Calculated properties

Compound  Symmetry  Case  Functional  Remark  Maximum S²σ/τ at 300 K [×10¹⁰ W/(m K² s)]  Maximum S²σ/τ at 600 K [×10¹⁰ W/(m K² s)]  Maximum S²σ/τ at 900 K [×10¹⁰ W/(m K² s)]
tetragonal Ga4GeSb2Se  No. 121  CB electrons  r2SCAN with spin–orbit coupling  The undoped crystal's own electrons and holes change the coefficient by 10 μV/K or more up to 10¹⁸ per cm³ at 600 K and up to 10¹⁹ at 900 K, and the second set's often at heavier doping and lower temperature too. Those values hang on the gap, and on giving electrons and holes the same relaxation time. r2SCAN usually makes a gap too narrow. HSE06 gives these bands a gap of 0.58 eV  3.7  13  28